According to r²SCAN+rVV10, CaGa2S4 (I-4) has a formation energy per atom of -1.27 eV atom⁻¹.
At the r²SCAN level, Bi4Cd3K2 (Cmce) shows a formation energy per atom of -0.21 eV atom⁻¹.
At the GGA-PBE level, rock-salt barium telluride (Fm-3m) shows a formation energy per atom of -1.82 eV atom⁻¹. When it is measured, the formation enthalpy is -269.6 kJ/mol.
According to GGA-PBE, NiO3Pt (R-3) has a formation energy per atom of -0.55 eV atom⁻¹.
At the r²SCAN level, PbPd15Tl4 (P4/mmm) shows a formation energy per atom of -0.23 eV atom⁻¹.
According to r²SCAN, GdZnSi (I-4m2) has a formation energy per atom of -0.66 eV atom⁻¹.
At the r²SCAN+rVV10 level, thallium(I) selenide (I422) shows a formation energy per atom of -0.41 eV atom⁻¹. Experiment gives Tl2Se (phase not stated) a formation enthalpy of -94.1 kJ/mol (298.15 K).
According to GGA-PBE, F4SrTl (P4/mmm) has a formation energy per atom of -2.79 eV atom⁻¹.
According to r²SCAN, Al6Fe4GdZn2 (Immm) has a formation energy per atom of -0.30 eV atom⁻¹.
According to r²SCAN+rVV10, Br5In4Na (Cmcm) has a formation energy per atom of -0.90 eV atom⁻¹.
At the r²SCAN level, AlLiO4Rb4 (I222) shows a formation energy per atom of -1.92 eV atom⁻¹.
At the GGA-PBE level, GdIr4B4 (P42/n) shows a formation energy per atom of -0.56 eV atom⁻¹.